Calculated properties

- F⁻-induced Si–C bond scission in the SiCN model cluster Si(NH2)3-CH2SiH3 in water, associative attack at 1 molar etchant, with 3 more water molecules included explicitly: r2SCAN-D4/SMD//B3LYP-D4 (remark: this method missed its lab check; the change with temperature is unreliable) log10 of the Eyring rate per bond in s⁻¹ (80 °C, 1 mol/L of etchant) -9.0
- aqueous cleavage of the Si-O bond of Si(C2H5)(OH)2-OSiH3 (a cluster model of a low-k film or a silane's monolayer) by H3PO4, associative attack at 1 molar etchant, with 3 more water molecules included explicitly: PBE0-D3(BJ)/SMD//B3LYP-D4 (remark: this method missed its lab check; the change with temperature is unreliable) log10 of the Eyring rate per bond in s⁻¹ (80 °C, 1 mol/L of etchant) -0.3, log10 of the Eyring rate per bond in s⁻¹ (160 °C, 1 mol/L of etchant) 0.2
- hydrolytic Zr–N bond cleavage with H3O⁺ in acidic aqueous solution (oxidised zirconium nitride surface modelled as a ZrF3-NHZr(OH)3 cluster), reactants plus 3 explicit H2O, etchant conc. 1 M, hydrolysis route: PBE0-D3(BJ)/SMD//B3LYP-D4 (remark: this method missed its lab check; the change with temperature is unreliable; the metal has fewer neighbors than in many solids, so may react far more easily than its film; the metal may hold too few waters; ωB97M-V's barriers on metals are below measured ones; forms with a further bridge, which can be much lower, were left out) log10 of the Eyring rate per bond in s⁻¹ (80 °C, 1 mol/L of etchant) 3.8, log10 of the Eyring rate per bond in s⁻¹ (160 °C, 1 mol/L of etchant) 5.5
- aqueous cleavage of the Si-Cl bond of Si(OSiH3)2(OH)-Cl (a cluster model of SiO2 with leftover Cl) by HF, associative attack at 1 molar etchant, with 3 more water molecules included explicitly: ωB97M-V/C-PCM//B3LYP-D4 (remark: this method missed its lab check; the change with temperature is unreliable) log10 of the Eyring rate per bond in s⁻¹ (80 °C, 1 mol/L of etchant) 3.6
- the aqueous cleavage of the B-O bond of BF2-OSi(OH)3 (a cluster model of borosilicate glass) by F⁻, 3 further explicit waters, etchant at 1 mol/L, associative path: DLPNO-CCSD(T)/CBS//B3LYP-D4 plus ωB97M-V/SMD solvation (remark: this method missed its lab check; the change with temperature is unreliable; a lower path may exist) log10 of the Eyring rate per bond in s⁻¹ (80 °C, 1 mol/L of etchant) -7.3
- aqueous cleavage of the Si-O bond of Si(SiH3)3-OH (a cluster model of silicon) by HF with H3O⁺, explicit solvation by 3 extra waters, 1 molar etchant in preassociated form, direct channel, not via an adduct: PBE0-D3(BJ)/SMD//B3LYP-D4 (remark: this method missed its lab check; the change with temperature is unreliable) log10 of the Eyring rate per bond in s⁻¹ (80 °C, 1 mol/L of preassociated etchant) 3.4
- oxidation of the Ge–Ge bond in the germanium cluster model GeH(OH)2–GeH3 by HO2⁻ in aqueous solution, stepwise oxidation mechanism, 3 additional explicit waters, etchant concentration 1 mol/L: ωB97M-V/C-PCM//B3LYP-D4 (remark: this method missed its lab check; the change with temperature is unreliable; probably too high, as this functional overestimates saddles with a long O-O bond; ωB97M-V's barriers for Ge and SiGe are far above those from measured etch rates) log10 of the Eyring rate per bond in s⁻¹ (80 °C, 1 mol/L of etchant) 1.3
- NH2O⁻-mediated Ge–Si bond scission in the SiGe model cluster Ge(SiH3)(OH)2-SiH3 in water, associative attack at 1 molar etchant, with 3 more water molecules included explicitly: r2SCAN-D4/SMD//B3LYP-D4 (remark: this method missed its lab check; the change with temperature is unreliable; ωB97M-V's barriers for Ge and SiGe are far above those from measured etch rates) log10 of the Eyring rate per bond in s⁻¹ (80 °C, 1 mol/L of etchant) -0.4
- F⁻-induced Si–Ge bond scission in the SiGe model cluster SiH3-GeH3 in water, associative attack at 1 molar etchant, with 3 more water molecules included explicitly: r2SCAN-D4/SMD//B3LYP-D4 (remark: this method missed its lab check; the change with temperature is unreliable; ωB97M-V's barriers for Ge and SiGe are far above those from measured etch rates) log10 of the Eyring rate per bond in s⁻¹ (80 °C, 1 mol/L of etchant) 1.6
- F⁻-induced Sn–O bond scission in the SnO2 model cluster Sn(OH)3-OSn(OH)3 in water, 1 M etchant, 2 more waters treated explicitly, bond from the metal to the incoming group forms first: LC-ωPBE-D3(BJ)/SMD//B3LYP-D4 (remark: this method missed its lab check; the change with temperature is unreliable; the metal has fewer neighbors than in many solids, so may react far more easily than its film; the metal may hold too few waters; ωB97M-V's barriers on metals are below measured ones; forms with a further bridge, which can be much lower, were left out) log10 of the Eyring rate per bond in s⁻¹ (80 °C, 1 mol/L of etchant) 6.3
- OH⁻-mediated Ga–O bond scission in the Ga2O3 model cluster Ga(OH)F(H2O)-OGa(OH)2(H2O) in water, reactants plus 3 explicit H2O, etchant conc. 1 M, hydrolysis route: r2SCAN-D4/SMD//B3LYP-D4 (remark: this method missed its lab check; the change with temperature is unreliable; the metal has fewer neighbors than in many solids, so may react far more easily than its film; the metal may hold too few waters; ωB97M-V's barriers on metals are below measured ones; forms with a further bridge, which can be much lower, were left out) log10 of the Eyring rate per bond in s⁻¹ (80 °C, 1 mol/L of etchant) 9.7
- aqueous cleavage of the Si-O bond of Si(OH)2-O in the ring Si(OH)2O(SiH2O)2 (a cluster model of strained SiO2) by F⁻, associative attack at 1 molar etchant, with 3 more water molecules included explicitly: ωB97M-V/C-PCM//B3LYP-D4 (remark: this method missed its lab check; the change with temperature is unreliable) log10 of the Eyring rate per bond in s⁻¹ (80 °C, 1 mol/L of etchant) 5.5
- aqueous-phase H2O2 oxidation of the Ge-H bond in the GeH(GeH3)2-H cluster model of Ge, oxidation in a single elementary step, 1 molar etchant, 6 more waters included explicitly: ωB97M-V/C-PCM//B3LYP-D4 (remark: this method missed its lab check; the change with temperature is unreliable; B3LYP-D4 and ωB97M-V disagree, so the saddle may be misplaced; probably too high, as this functional overestimates saddles with a long O-O bond; ωB97M-V's barriers for Ge and SiGe are far above those from measured etch rates) log10 of the Eyring rate per bond in s⁻¹ (80 °C, 1 mol/L of etchant) -15.3
- H2PO4⁻-mediated Si–O bond scission in the SiO2 model cluster Si(OSiH3)2(OH)-OSiH3 in water, associative attack at 1 molar etchant, with 3 more water molecules included explicitly: PBE0-D3(BJ)/SMD//B3LYP-D4 (remark: this method missed its lab check; the change with temperature is unreliable) log10 of the Eyring rate per bond in s⁻¹ (80 °C, 1 mol/L of etchant) 2.8, log10 of the Eyring rate per bond in s⁻¹ (160 °C, 1 mol/L of etchant) 2.6
- splitting of the Zn(OH)(H2O)2-OIn(OH)2(H2O) cluster at its Zn-O linkage by OH⁻ in aqueous medium (model for IGZO, ITO and other In, Ga, Zn or Sn oxides), reactants plus 3 explicit H2O, etchant conc. 1 M, hydrolysis route: LC-ωPBE-D3(BJ)/SMD//B3LYP-D4 (remark: this method missed its lab check; the change with temperature is unreliable; the metal has fewer neighbors than in many solids, so may react far more easily than its film; the metal may hold too few waters; ωB97M-V's barriers on metals are below measured ones; forms with a further bridge, which can be much lower, were left out) log10 of the Eyring rate per bond in s⁻¹ (80 °C, 1 mol/L of etchant) 5.6
- the aqueous cleavage of the Zr-O bond of ZrF3-OZr(OH)3 (a cluster model of ZrO2) by water, 3 further explicit waters, in pure water, hydrolysis: LC-ωPBE-D3(BJ)/SMD//B3LYP-D4 (remark: this method missed its lab check; the change with temperature is unreliable; the metal has fewer neighbors than in many solids, so may react far more easily than its film; the metal may hold too few waters; ωB97M-V's barriers on metals are below measured ones; forms with a further bridge, which can be much lower, were left out) log10 of the Eyring rate per bond in s⁻¹ (80 °C, in pure water) 5.7, log10 of the Eyring rate per bond in s⁻¹ (160 °C, in pure water) 6.9
- H2F3⁻-mediated Si–Ge bond scission in the SiGe model cluster SiH2(GeH3)-GeH3 in water, associative attack at 1 molar etchant, with 3 more water molecules included explicitly: r2SCAN-D4/SMD//B3LYP-D4 (remark: this method missed its lab check; the change with temperature is unreliable; ωB97M-V's barriers for Ge and SiGe are far above those from measured etch rates) log10 of the Eyring rate per bond in s⁻¹ (80 °C, 1 mol/L of etchant) -1.5
- aqueous cleavage of the Si-N bond of SiF3-NHSiH3 (a cluster model of silicon nitride) by NH2OH (by its O), associative attack at 1 molar etchant, with 3 more water molecules included explicitly: LC-ωPBE-D3(BJ)/SMD//B3LYP-D4 (remark: this method missed its lab check; the change with temperature is unreliable; another path, with a much lower barrier, may be taken instead; ωB97M-V's Si-N barriers are far below those from measured etch rates) log10 of the Eyring rate per bond in s⁻¹ (80 °C, 1 mol/L of etchant) 7.0
- OH⁻-mediated Si–Ge bond scission in the SiGe model cluster Si(SiH3)2(OH)-GeH3 in water, with 3 extra water molecules treated explicitly, 1 mol L⁻¹ etchant, direct pathway involving no adduct: LC-ωPBE-D3(BJ)/SMD//B3LYP-D4 (remark: this method missed its lab check; the change with temperature is unreliable; ωB97M-V's barriers for Ge and SiGe are far above those from measured etch rates) log10 of the Eyring rate per bond in s⁻¹ (80 °C, 1 mol/L of etchant) 3.6
- cleavage of the Ge–F bond in Ge(OH)3-F by aqueous HCl, explicit solvation by 3 extra waters, 1 molar etchant in preassociated form, associative channel: PBE0-D3(BJ)/SMD//B3LYP-D4 (remark: this method missed its lab check; the change with temperature is unreliable) log10 of the Eyring rate per bond in s⁻¹ (80 °C, 1 mol/L of preassociated etchant) 6.9
- acid attack by aqueous H3O⁺ on the silicon nitride model cluster Si(NHSiH3)(NH2)2-NH2 with hydrolysis of its Si–N bond, associative attack at 1 molar etchant, with 3 more water molecules included explicitly: PBE0-D3(BJ)/SMD//B3LYP-D4 (remark: this method missed its lab check; the change with temperature is unreliable; ωB97M-V's Si-N barriers are far below those from measured etch rates) log10 of the Eyring rate per bond in s⁻¹ (80 °C, 1 mol/L of etchant) 9.1, log10 of the Eyring rate per bond in s⁻¹ (160 °C, 1 mol/L of etchant) 9.7
- splitting of the SiH(OH)-Si bond by HF at a (100)-type edge atom of a water-solvated ten-atom silicon cage with dangling bonds saturated by hydrogen, associative attack at 1 molar etchant, with 3 more water molecules included explicitly: ωB97M-V/C-PCM//B3LYP-D4 (remark: this method missed its lab check; the change with temperature is unreliable) log10 of the Eyring rate per bond in s⁻¹ (80 °C, 1 mol/L of etchant) -0.5
- the aqueous cleavage of the Si-H bond of Si(OH)3-H by HF2⁻, 3 further explicit waters, etchant at 1 mol/L, associative path: LC-ωPBE-D3(BJ)/SMD//B3LYP-D4 (remark: this method missed its lab check; the change with temperature is unreliable) log10 of the Eyring rate per bond in s⁻¹ (80 °C, 1 mol/L of etchant) 1.9
- NH3-mediated Ti–O bond hydrolysis in Ti(OH)3–OTi(OH)3 (TiO2 cluster model) in water, reactants plus 3 explicit H2O, etchant conc. 1 M, hydrolysis route: LC-ωPBE-D3(BJ)/SMD//B3LYP-D4 (remark: this method missed its lab check; the change with temperature is unreliable; the metal has fewer neighbors than in many solids, so may react far more easily than its film; the metal may hold too few waters; ωB97M-V's barriers on metals are below measured ones; forms with a further bridge, which can be much lower, were left out) log10 of the Eyring rate per bond in s⁻¹ (80 °C, 1 mol/L of etchant) 6.4
- the aqueous cleavage of the Si-C bond of Si(OH)3-C≡CH (a cluster model of a low-k film, as made or after a plasma) by HF2⁻, 3 further explicit waters, etchant at 1 mol/L, associative path: PBE0-D3(BJ)/SMD//B3LYP-D4 (remark: this method missed its lab check; the change with temperature is unreliable; B3LYP-D4 and ωB97M-V disagree, so the saddle may be misplaced) log10 of the Eyring rate per bond in s⁻¹ (80 °C, 1 mol/L of etchant) 2.4
- Si–N bond cleavage in the silicon oxynitride cluster model Si(OSiH3)2(NH2)-NHSiH3 by H3PO4 in aqueous solution, associative attack at 1 molar etchant, with 3 more water molecules included explicitly: PBE0-D3(BJ)/SMD//B3LYP-D4 (remark: this method missed its lab check; the change with temperature is unreliable; probably overstates the barrier, as another protonated group would leave first; ωB97M-V's Si-N barriers are far below those from measured etch rates) log10 of the Eyring rate per bond in s⁻¹ (80 °C, 1 mol/L of etchant) 7.7, log10 of the Eyring rate per bond in s⁻¹ (160 °C, 1 mol/L of etchant) 6.5
- aqueous Ga–As oxidation reaction between H2O2 and the Ga(OH)2(H2O)–AsH2 molecular cluster model of GaAs, stepwise oxidation mechanism, 3 additional explicit waters, etchant concentration 1 mol/L: r2SCAN-D4/SMD//B3LYP-D4 (remark: this method missed its lab check; the change with temperature is unreliable; B3LYP-D4 and ωB97M-V disagree, so the saddle may be misplaced; the metal has fewer neighbors than in many solids, so may react far more easily than its film; the metal may hold too few waters; ωB97M-V's barriers on metals are below measured ones) log10 of the Eyring rate per bond in s⁻¹ (80 °C, 1 mol/L of etchant) 3.6
- the aqueous cleavage of the Si-Br bond of SiH2(SiH3)-Br (a cluster model of silicon after a halogen's etch) by OH⁻, 3 further explicit waters, etchant at 1 mol/L, direct path with no adduct: DLPNO-CCSD(T)/CBS//B3LYP-D4 plus ωB97M-V/SMD solvation (remark: this method missed its lab check; the change with temperature is unreliable; rough, as its top isn't a saddle) log10 of the Eyring rate per bond in s⁻¹ (80 °C, 1 mol/L of etchant) 6.5
- Si–O bond cleavage in SiF3-OSi(OH)3 (SiO2 cluster model) by HF2⁻ and NH4⁺ in aqueous solution, explicit solvation by 3 extra waters, 1 molar etchant in preassociated form, associative channel: r2SCAN-D4/SMD//B3LYP-D4 (remark: this method missed its lab check; the change with temperature is unreliable) log10 of the Eyring rate per bond in s⁻¹ (80 °C, 1 mol/L of preassociated etchant) 9.7
- aqueous reaction SiF3-NHSiH3 + H2F3⁻ (Si–N scission, SiN_x cluster model), associative attack at 1 molar etchant, with 3 more water molecules included explicitly: LC-ωPBE-D3(BJ)/SMD//B3LYP-D4 (remark: this method missed its lab check; the change with temperature is unreliable; ωB97M-V's Si-N barriers are far below those from measured etch rates) log10 of the Eyring rate per bond in s⁻¹ (80 °C, 1 mol/L of etchant) 6.4
- aqueous cleavage of the Si-O bond of SiF2-O in the ring SiF2O(SiH2O) (a cluster model of strained SiO2) by acid hydrolysis with H3O⁺, associative attack at 1 molar etchant, with 3 more water molecules included explicitly: r2SCAN-D4/SMD//B3LYP-D4 (remark: this method missed its lab check; the change with temperature is unreliable; rough, as its top isn't a saddle; probably too high, as the hydronium must stay beside the bond) log10 of the Eyring rate per bond in s⁻¹ (80 °C, 1 mol/L of etchant) 6.4, log10 of the Eyring rate per bond in s⁻¹ (160 °C, 1 mol/L of etchant) 6.0
- ring opening of SiF2O(SiH2O)2, a cluster model of strained SiO2, by HF2⁻ in aqueous solution at the Si–O bond of SiF2-O, associative attack at 1 molar etchant, with 3 more water molecules included explicitly: r2SCAN-D4/SMD//B3LYP-D4 (remark: this method missed its lab check; the change with temperature is unreliable) log10 of the Eyring rate per bond in s⁻¹ (80 °C, 1 mol/L of etchant) 9.0